1. SiHI3 adsorbed on the TiSi2 (131) facet terminated by silicon and titanium (C54 structure, a axis shortest, c axis longest): optB88-vdW//rev-vdW-DF2 (remark: the same calculation in rev-vdW-DF2 missed its lab check; some starts fell apart, so it may be short-lived) E_ads (negative if bound) -2.98 eV
2. c-In2O3, nitrogen substitutional on oxygen, total magnetic moment 1 μB for q = +2 and 0 μB for q = +1: HISS (remark: one charge is never the lowest (negative U); this method missed its lab check) (2+/+) double donor level above the valence band 2.11 eV, (2+/+) double donor level below the conduction band 1.43 eV
3. amorphous indium gallium zinc oxide with an atomic ratio of In:Ga:Zn = 4:1:1, O atom (bonded to 3 In; 2.78 Å from the defect) at an O vacancy holding one H (charge +1; as H on metal; the missing O was bonded to 3 In; nearest metals In at 2.1 Å, In at 2.2 Å, In at 2.9 Å, In at 3.7 Å and In at 3.7 Å): LAK on r2SCAN geometries (remark: such values missed their lab check; a learned potential made the glass) ¹⁷O quadrupole coupling constant (C_Q) 4.34 MHz
4. W in Im-3m, kink in a ledge lying along [1-11] on the (110) surface plane, stepped and kinked (11 7 -2) surface, not reconstructed, inter-kink distance = 7.3 Å, terrace width = 8.7 Å, at the W site coordinated by 9 atoms within 3.28 Å: DFT (PBEsol) displacement Δz from the ideal bulk site along the outward normal of the vicinal surface -0.14 angstrom, mean bond strain with respect to the bulk crystal -1.9 %, occupied d-band center relative to the Fermi level -2.26 eV
5. SiC in P63mc, Ni interstitial at the C core of the vacancy-type Frank partial, 4H polytype, b = 1/4[0001], u = ⟨11-20⟩, stacking-fault plane (0001), lowest-energy core model found, linear defect density 1 per 12.3 Å: HSE06 on r2SCAN geometries (remark: the same calculation in r2SCAN missed its lab check in Si; the clean core has a lower form, which was corrected for; the core shifts or is rebuilt, so it depends on the defects' spacing) binding energy to the dislocation in charge state 0 (positive = attractive) 3.68 eV, binding energy to the dislocation in charge state +1 (positive = attractive) 4.50 eV
6. zinc blende BN, carbon–magnesium complex (C_B–Mg_B), charge -1, spin 1/2, about C1 symmetry, nucleus: B with 4 N at 1.56 to 1.57 Å, 2.35 Å from the atom with the most spin: PBEsol on HSE06 geometries (remark: this charge is never the stable one) ¹¹B isotropic HFCC 15.1 MHz, axial part b of the boron-11 hyperfine tensor (where A∥ = a + 2b) 0.87 MHz, nuclear quadrupole coupling constant of ¹¹B -0.19 MHz, N↑ − N↓ in the atom's Voronoi cell 0.018 electrons
7. a free-standing (110) film of 9 cation layers cut from rock salt (Fm-3m) GaN, bare: one-shot HSE06 on r2SCAN+rVV10 orbitals and geometries (remark: not checked against measurements; unsure, as the film's gap is nearly or fully closed in r2SCAN+rVV10; it may have no barrier to the lower form; only metastable) surface energy γ (mean of both faces) 2.09 J m⁻², excess energy over wurtzite bulk (P63mc) 1335.8 meV per cation
8. ZrHfO4 in Pc, silicon–tungsten complex (Si_Hf–W_Hf), polar orthorhombic phase, Hf and Zr in alternate (001) planes, charge +2, atom: Si with 4 O at 1.65 to 1.69 Å, part of the defect: HSE06 ΔSCF on r2SCAN geometries (remark: such values missed their lab check; the frozen core may make Si's shifts 10 to 20% too large) Si 2p binding energy minus that of silicon substituting for hafnium in charge state 0 0.03 eV
9. (10-14)-oriented FeCl2 surface, reaction Fe* + 2 Cl* + 2 CO(g) → Fe vacancy + FeCl2(CO)2(g) at a top Fe atom (originally bonded to 5 Cl), 1.50 nm² surface cell: HSE06-D3(BJ)//r2SCAN+rVV10 (remark: not checked against measurements; includes a rearrangement of the surface; the vacancy's form may be peculiar to r2SCAN+rVV10) ΔE_rxn per atom removed (overall reaction) 2.31 eV
10. (100) surface of silicon, initially bare with p(2×2) buckled dimers, after addition of 13.5 fluorine atoms per square nanometer, one impact of a neutral 25 eV He atom, θi = 0°, b = 0.72 Å from F at +1.0 Å and 1.81 Å from Si at −0.2 Å relative to the top, T_slab = 0 K, at max force on the projectile: DFT (r2SCAN) (remark: not checked against measurements; one trajectory, not a mean) potential energy change ΔE_pot from the resting slab and far-off projectile 15.29 eV
11. the reaction Pt(MeCp)(CH3)* → Pt(MeCp)* + CH3* on Pt(111): harmonic transition-state theory on RPBE//rev-vdW-DF2 (remark: an adsorbate's ring lies on the surface, and has nearly left its metal) log₁₀ of the forward rate constant kf (s⁻¹) at 200 °C 5.0, log₁₀ of the forward rate constant kf (s⁻¹) at 300 °C 6.3, log₁₀ of the forward rate constant kf (s⁻¹) at 400 °C 7.3
12. three-coordinated Si bonded to one Ge, one O and one Si near the interface of HfO2/SiO2 on Si0.75Ge0.25(001) biaxially strained to Si, 0.6 Å into the Si0.75Ge0.25 from interface 1, the upper (001) face of Si0.75Ge0.25 against SiO2, total charge 0, reaction: Si-H + H2S → Si-SH + H2: DFT (r2SCAN) (remark: one path at one site in one model; an end point may not be fully relaxed; the products have a lower arrangement; not checked against measurements) final-state energy relative to the isolated neutral passivated site and gas-phase H2S 0.28 eV